Simulation summary

Calculations on Ga₂VHf₃N₂ [P3m1] with r2SCAN + spin-orbit coupling yield a MAE per unit volume of -0.49 MJ/m³ and a magnetocrystalline energy of -0.35 meV per magnetic atom.
With HSE06 + spin-orbit coupling, we obtain for conduction electrons in HfZnN₂ [I4₁/amd] a thermopower at 900 K for a doping level of 1e+18 cm⁻³ of -566 μV K⁻¹, a thermopower at 900 K for a doping level of 1e+19 cm⁻³ of -370 μV K⁻¹, a thermopower at 900 K for a doping level of 1e+20 cm⁻³ of -188 μV K⁻¹ and a thermopower at 900 K for a doping level of 1e+21 cm⁻³ of -72 μV K⁻¹.
Calculations on AuNiLaSi₂ [I4̄m2] with DFT (r2SCAN) yield a zz component of the Au electric-field-gradient tensor in its principal axis system of -3.87 ×10²¹ V/m², a η_Q(Au) of 0.00, a magnitude of the Au quadrupole coupling constant of 51.2 MHz and a max. NQR freq. (Au) of 25.6 MHz.
Calculations on FeSrF₆ [R3̄m] with hybrid DFT (HSE06) yield a maximum absolute local magnetic moment on Fe (atomic-sphere integration) of 3.38 Bohr magnetons and a maximum absolute local magnetic moment on F (atomic-sphere integration) of 0.11 Bohr magnetons.
With r2SCAN + spin-orbit coupling, we obtain for Co₃Fe₃Ge₂ [Pmmm] a MAE per unit volume of 0.17 MJ/m³, a magnetocrystalline energy of 0.017 meV per magnetic atom, a magnetic anisotropy field H_K of 0.30 T, a hardness parameter κ of 0.32 and a BH_max limit of 273 kJ/m³.
Calculations on HgAg₂SeI₂ [Cmc2₁] with r2SCAN+rVV10 yield a zz component of the Hg electric-field-gradient tensor in its principal axis system of -59.5 ×10²¹ V/m², a η_Q(Hg) of 0.01, a magnitude of the Hg quadrupole coupling constant of 556 MHz and a max. NQR freq. (Hg) of 278 MHz.
Calculations on MoIrSe₄ [P1] with r2SCAN+rVV10 yield a bulk modulus B of 48 GPa.
Calculations on InIrNi₂B [P4/mmm] with DFT (r2SCAN) yield a bulk modulus divided by modulus of rigidity of 2.99.
With DFT (r2SCAN), we obtain for GaHgTlF₆ [P312] a zz component of the Hg electric-field-gradient tensor in its principal axis system of 15.5 ×10²¹ V/m², a η_Q(Hg) of 0.00, a magnitude of the Hg quadrupole coupling constant of 145 MHz and a max. NQR freq. (Hg) of 72.5 MHz.
With r2SCAN + spin-orbit coupling, we obtain for ZrWO4 [I41/amd] a MAE per unit volume of 5.91 MJ/m³, a magnetocrystalline energy of 2.3 meV per magnetic atom, a magnetic anisotropy field H_K of 40 T, a hardness parameter κ of 7.42 and a BH_max limit of 27 kJ/m³.
Calculations on GaSb/In₀.₈₁₂₅Ga₀.₁₈₇₅P₀.₃₁₂₅Sb₀.₆₈₇₅ on a (001) GaSb substrate with HSE06 + spin-orbit coupling yield an E_c(In₀.₈₁₂₅Ga₀.₁₈₇₅P₀.₃₁₂₅Sb₀.₆₈₇₅) - E_c(GaSb) of -0.300 eV and a computed band gap of In₀.₈₁₂₅Ga₀.₁₈₇₅P₀.₃₁₂₅Sb₀.₆₈₇₅ of 0.335 eV.
Calculations on N on O's site in Li2O [Fm-3m] with r2SCAN with HSE06 band edges yield a no. of unpaired electrons for defect charge +3 of 2 and a no. of unpaired electrons for defect charge +2 of 1.
With r2SCAN+U, we obtain for KCoSe₂O₈ [P3̄] a magnetization M of 0.00 μB/atom.
With DFT (r2SCAN), we obtain for AlTh [Cmcm] a magnitude of the Al quadrupole coupling constant of 2.20 MHz and a max. NQR freq. (Al) of 0.660 MHz.
With DFT (r2SCAN), we obtain for InMnAg₂S₄ [I4̄] a u_rms,∥c(Ag, 298 K) of 0.179 Å, an rms displacement of Ag perpendicular to c at 298 K of 0.166 Å, a u_rms,∥c(Mn, 298 K) of 0.127 Å, an rms displacement of Mn perpendicular to c at 298 K of 0.131 Å, a u_rms,∥c(In, 298 K) of 0.135 Å and an rms displacement of In perpendicular to c at 298 K of 0.135 Å.
With DFT (r2SCAN), we obtain for HoPdIn [P-62m] a colour coordinate C* (CIELAB) of 3.
With SCAN, we obtain for body-centered cubic Li a polycrystalline shear modulus G of 4.08 GPa, an orientation-averaged Young's modulus of 11.1 GPa, a Poisson coefficient ν in the isotropic approximation of 0.360, an elastic constant C11 of 13.9 GPa, an elastic constant C12 of 12.9 GPa and an elastic constant C13 of 12.9 GPa. As measured, Li (Im-3m) has a shear modulus of 4.2 GPa (β (bcc, A2)), a Young's modulus of 11.7 GPa (bcc), a Poisson's ratio of 0.362 (bcc, 298 K, annealed), a C11 of 13.42 GPa (bcc, single crystal, 298 K, adiabatic) and a C12 of 11.4 GPa (single crystal, 298 K, adiabatic).
Calculations on LiLaC₂O₆ [C2/c] (T = 600 K) with DFT (r2SCAN) yield a lattice component of thermal conductivity (κ_l) of 1.6 W m-1 K-1, an isotopically pure lattice thermal conductivity of 1.6 W m-1 K-1, a lattice thermal conductivity at a grain size of 100 nm of 1.5 W m-1 K-1, a lattice thermal diffusivity α_L of 0.54 mm²/s and an anharmonic phonon linewidth as a percentage of phonon frequency (weighted by heat capacity) of 5.3.
Calculations on Sb on Sn's site in SnGe7Te8 [R3m] (in the growth that favours it most) with r2SCAN+rVV10 with HSE06 band edges yield an E_form at the VBM (q = +1) of 0.26 eV.
With r2SCAN + spin-orbit coupling, we obtain for VFe6Si5 [Immm] a MAE per unit volume of 0.10 MJ/m³ and a magnetocrystalline energy of 0.014 meV per magnetic atom.
Calculations on holes in Sn₃MgCu₂S₈ [R3̄m] with HSE06 + spin-orbit coupling yield a thermopower at 300 K for a doping level of 1e+18 cm⁻³ of 679 μV K⁻¹, a thermopower at 300 K for a doping level of 1e+19 cm⁻³ of 481 μV K⁻¹, a thermopower at 300 K for a doping level of 1e+20 cm⁻³ of 287 μV K⁻¹ and a thermopower at 300 K for a doping level of 1e+21 cm⁻³ of 113 μV K⁻¹.
Calculations on the point defect Mgᵢ in Mg₂SiO₄ [Cmc2₁] (defect formation energy minimized over growth conditions) with r2SCAN with HSE06 band edges (remark: further charges may be stable) yield an E_form at the VBM (q = +2) of -2.81 eV and an E_form at the VBM (q = 0) of 6.03 eV.
With DFT (r2SCAN), we obtain for the 197Au Mössbauer spectrum of Mg6RhAu2 [P-3m1] a gold quadrupole splitting Δ of -0.25 mm/s, a zz component of the Au electric-field-gradient tensor in its principal axis system of -2.38 ×10²¹ V/m² and a η_Q(Au) of 0.00.
With HSE06 + spin-orbit coupling, we obtain for ordered WSe₁.₅S₀.₅ [P6̄m2] an intrinsic Seebeck coefficient along the a axis at 600 K of -158 μV K⁻¹ and an intrinsic Seebeck coefficient along the a axis at 900 K of -114 μV K⁻¹.
Calculations on the neutral point defect V_Al in AlCuTe₂ [I4̄2d] (Al-rich limit) with r2SCAN+rVV10 (remark: ends as Cu on Al's site, 4.2 Å from a vacancy of Cu) yield a formation enthalpy of 1.95 eV.
With r2SCAN + spin-orbit coupling, we obtain for ZnRhNi₆ [P4/mmm] a MAE per unit volume of -0.016 MJ/m³ and a magnetocrystalline energy of -0.0013 meV per magnetic atom.
Calculations on ZnO [P63mc] with GW (G0W0 from r2SCAN) yield a computed lowest direct bandgap of 2.99 eV, a computed energy gap including spin-orbit interaction of 2.97 eV and a computed lowest direct energy gap with spin–orbit effects of 2.97 eV. Experimentally, ZnO (phase not stated) has a band gap of 3.2 eV (probably optical gap). Experimentally, ZnO (wurtzite, P63mc) has a band gap of 3.35 eV (300 K, direct).
Calculations on In₃AuYb₃Ge₂ [P6̄2m] with DFT (r2SCAN) yield a zz component of the Au electric-field-gradient tensor in its principal axis system of -1.99 ×10²¹ V/m², a η_Q(Au) of 0.00, a magnitude of the Au quadrupole coupling constant of 26.3 MHz and a max. NQR freq. (Au) of 13.2 MHz.
With DFT (r2SCAN), we obtain for AlAuNb [P6̄m2] a zz component of the Au electric-field-gradient tensor in its principal axis system of 11.7 ×10²¹ V/m² and a η_Q(Au) of 0.00.
With DFT (r2SCAN), we obtain for PbBa₂B₆O₁₂ [R3̄c] (T = 300 K) a 4ph percentage of the scattering rate of heat-carrying modes of 9 and a wave-like tunneling share of κ_L in percent of 22.
Calculations on TiTl₂S₄ [Pbca] with r2SCAN+rVV10 shifted to the HSE06 gap yield a direct-transition absorption coefficient α(589 nm) of 4.4 per μm.
Calculations on Pt₂VNb [P4/mmm] with DFT (r2SCAN) yield a zz component of the Pt electric-field-gradient tensor in its principal axis system of -9.22 ×10²¹ V/m² and a η_Q(Pt) of 0.04.